First-principles data

r2SCAN run on non-crystalline In-Ga oxide of metal composition In:Ga = 3:1, O atom (bonded to 4 In; 2.86 Å from the defect) at an O vacancy holding two H (charge 0; as two H on metals; the missing O was bonded to 2 In and 2 Ga; nearest metals Ga at 2.1 Å, In at 2.1 Å, Ga at 2.2 Å, In at 2.5 Å and Ga at 3.3 Å) (remark: not checked against measurements; a learned potential made the glass; with the core hole its sign may differ) finished: initial-state O 1s core-level binding energy shift relative to the O average in the defect-free film = 0.30 eV, initial-state O 1s core-level binding energy shift relative to the same atom in the defect-free structure = 0.12 eV
r2SCAN run on amorphous InGaZnO_x (In/Ga/Zn molar ratio 2/1/1), O atom (bonded to 2 Ga and 2 Zn; 2.82 Å from the defect) at interstitial H (charge +1; as a hydroxyl; nearest metals Zn at 2.2 Å, Ga at 2.4 Å, Zn at 2.4 Å, In at 2.6 Å and In at 2.8 Å) (remark: not checked against measurements; a learned potential made the glass; without the cell's charged background, about 0.2 eV higher per unit of positive charge; with the core hole its sign may differ) finished: initial-state O 1s core-level binding energy shift relative to the O average in the defect-free film = 1.00 eV, initial-state O 1s core-level binding energy shift relative to the same atom in the defect-free structure = 0.04 eV
r2SCAN run on amorphous InGaZnO4, O atom (neighbours Ga at 1.93 Å (which has 6 O), Zn at 1.94 Å (5 O), In at 2.07 Å (5 O)), defect-free, quenched sample 5 (remark: not checked against measurements; a learned potential made the glass) finished: initial-state O 1s core-level binding energy shift relative to the O average in the defect-free film = -0.61 eV
r2SCAN run on amorphous InGaZnO_x (In/Ga/Zn molar ratio 1/3/2), O atom (bonded to 2 Ga and 1 Zn; 3.81 Å from the defect) at an O vacancy holding one H (charge -1; as H on metal; the missing O was bonded to 2 In and 1 Ga; nearest metals Ga at 1.8 Å, In at 1.8 Å, In at 2.0 Å, Ga at 3.2 Å and Ga at 3.2 Å) (remark: not checked against measurements; a learned potential made the glass; it may ionize in a larger cell; metals trap two of the electrons, and in HSE06 such forms are almost never as stable as charge +1; without the cell's charged background, about 0.2 eV higher per unit of positive charge; with the core hole its sign may differ) finished: initial-state O 1s core-level binding energy shift relative to the O average in the defect-free film = 0.13 eV, initial-state O 1s core-level binding energy shift relative to the same atom in the defect-free structure = -0.05 eV
r2SCAN run on amorphous InGaZnO_x (In/Ga/Zn molar ratio 1/3/6), O atom (bonded to 1 In and 2 Zn; 2.55 Å from the defect) at interstitial H (charge -1; as H on metal; nearest metals Zn at 1.6 Å, Zn at 1.6 Å, In at 2.7 Å, Zn at 3.1 Å and Zn at 3.2 Å) (remark: not checked against measurements; a learned potential made the glass; usually not the lowest form at this charge; includes a lasting rearrangement of the glass; without the cell's charged background, about 0.2 eV higher per unit of positive charge; with the core hole its sign may differ) finished: initial-state O 1s core-level binding energy shift relative to the O average in the defect-free film = -0.33 eV, initial-state O 1s core-level binding energy shift relative to the same atom in the defect-free structure = -0.06 eV
r2SCAN run on amorphous InGaZnO_x (In/Ga/Zn molar ratio 10/1/1), O atom (bonded to 3 In and 1 Zn; 3.79 Å from the defect) at interstitial H (charge -1; as a hydroxyl; nearest metals Ga at 2.4 Å, In at 2.4 Å, Zn at 2.6 Å, In at 2.8 Å and In at 3.1 Å) (remark: not checked against measurements; a learned potential made the glass; metals trap two of the electrons, and in HSE06 such forms are almost never as stable as charge +1; includes a lasting rearrangement of the glass; without the cell's charged background, about 0.2 eV higher per unit of positive charge; with the core hole its sign may differ) finished: initial-state O 1s core-level binding energy shift relative to the O average in the defect-free film = 0.39 eV, initial-state O 1s core-level binding energy shift relative to the same atom in the defect-free structure = 0.23 eV
r2SCAN run on glassy In₂O₃, O atom (bonded to 3 In; 2.46 Å from the defect) at interstitial H (charge -1; as a hydroxyl; nearest metals In at 2.6 Å, In at 2.7 Å, In at 2.7 Å, In at 3.2 Å and In at 3.2 Å) (remark: not checked against measurements; a learned potential made the glass; it may ionize in a larger cell; metals trap two of the electrons, and in HSE06 such forms are almost never as stable as charge +1; includes a lasting rearrangement of the glass; without the cell's charged background, about 0.2 eV higher per unit of positive charge; with the core hole its sign may differ) finished: initial-state O 1s core-level binding energy shift relative to the O average in the defect-free film = 0.00 eV, initial-state O 1s core-level binding energy shift relative to the same atom in the defect-free structure = 0.31 eV
r2SCAN run on amorphous InGaZnO_x (In/Ga/Zn molar ratio 1/2/1), O atom (neighbours Ga at 1.85 Å (which has 3 O), In at 2.10 Å (5 O), In at 2.22 Å (6 O); 2.73 Å from the defect) at an O vacancy holding one H (charge +1; as H on metal; the missing O was bonded to 1 In, 1 Ga and 1 Zn; nearest metals Ga at 1.7 Å, Zn at 1.9 Å, In at 2.9 Å, Zn at 3.5 Å and Ga at 3.5 Å) (remark: not checked against measurements; a learned potential made the glass; includes a lasting rearrangement of the glass; without the cell's charged background, about 0.2 eV higher per unit of positive charge; with the core hole its sign may differ) finished: initial-state O 1s core-level binding energy shift relative to the O average in the defect-free film = 0.12 eV, initial-state O 1s core-level binding energy shift relative to the same atom in the defect-free structure = 0.51 eV